Simulation summary

We ran r2SCAN+rVV10 on the monoclinic Tl6Cd2Br3Cl7 (10-1) surface in Pm, no. 6 and found that its E_surf is 0.31 J/m^2.
We ran HSE06 hybrid DFT on Na3ScF6 in R-3 and found that its calculated minimum vertical gap between the valence and conduction bands is 9.26 eV.
We ran r2SCAN meta-GGA on LaPdGe2 in Cmcm and found that its density is 7.66 g/cc, its E_compound − E_competing phases is -5 meV/atom, its E_coh is 4.83 eV atom⁻¹ and its total DOS at the Fermi energy is 0.34 per eV per atom.
We ran r2SCAN+rVV10 on orthorhombic PbO in Ibam, no. 72 and found that its net magnetization is 0.00 μB per atom.
When Al4Zr12N9 in P-62m is calculated with r2SCAN meta-GGA, the net magnetization is 0.00 μB per atom.
We ran an optimally tuned hybrid (PBE-based) on orthorhombic ScH2I in Pcca, no. 54 and found that its tuned fraction of short-range exact exchange is 27.3 % and its ⟨r²⟩ − ⟨r⟩² of the Wannier function used for tuning is 1.68 Å².
When triclinic Cu5O5N in P-1, no. 2 is calculated with r2SCAN+U+rVV10, the volume per atom is 11.4 Å³ per atom.
We ran r2SCAN meta-GGA on the monoclinic Ru5Os3PdPt (001) surface in Pm, no. 6 (remark: on the Pd side of (001), with the saddle 0.01 eV below the gas) and found that its r2SCAN activation energy for H2 dissociation from the gas phase is 0 eV.